| Formula | Symmetry | Case | Theory | Remark | Result |
|---|---|---|---|---|---|
| rhombohedral Pd3Se2(0001) surface | R32 | 7.8 Å thick film | optB88-vdW | - | workfunction 5.28 eV |
| Ru4SbAs3S4 | P1 | - | HSE06 | - | average distance between Sb and its 4 nearest neighbours 2.481 Å |
| hexagonal Ca2Cu3Ge | P6_3/mmc | Si_Ge center, site fraction 1/6 | HSE06 | doubtful: it includes the strain energy of another functional's geometry | substitution energy 0.18 eV |
| monoclinic NbV3O10 | Pm | - | r2SCAN+D3(BJ) | - | mean atomic volume 11.5 Å³ per atom |